Simulation summary

tin telluride (SnTe3) (space group P4/nmm)
functional: r2SCAN
G: 10 GPa
Young's modulus E: 27 GPa

SbO(AsO4) (space group P2_12_12_1)
functional: r2SCAN+D4
net spin moment: 0.00 μ_B/atom

strontium thorium tin arsenide (Sr3Th2Sn2As6) (space group R-3m)
functional: r2SCAN+rVV10
net spin moment: 0.00 μ_B/atom

Cu2GaAlTe4 (space group I-4)
functional: r2SCAN+rVV10
E_form: -0.36 eV atom⁻¹

Ca4Bi9CdSbO30 (space group P3)
functional: r2SCAN+rVV10
G: 45 GPa
Young's modulus E: 118 GPa

MgHfGe3O9 (space group R-3)
functional: r2SCAN
average volume per atom: 10.1 Å³/atom

Sr4MgSiTe2Se (space group P4/nmm)
functional: r2SCAN+rVV10
average volume per atom: 31.9 Å³/atom

CaCdGe2N4 (space group I-4)
functional: DD-RSH-CAM with spin-orbit coupling
calculated DD-RSH-CAM minimum direct gap minus fundamental gap: 0.04 eV

SrB2C2 (space group P4/mbm)
functional: r2SCAN
mass density: 3.72 g/cm3
energy relative to competing phases: 12 meV atom⁻¹
cohesive energy of the solid: 6.25 eV atom⁻¹
density of states at the Fermi level: 0.08 per eV per atom

Na2Ti4Nb4VN11 (space group R-3m)
functional: LDA
calculated band gap: 0.00 eV

stannic oxide (space group P2_1/c), (011) surface
functional: r2SCAN+rVV10
γ_surf: 1.64 J m-2

Sr2PtO4 (space group Pbam)
functional: HSE06
calculated minimum direct band gap: 2.72 eV
calculated band gap with SOC: 2.54 eV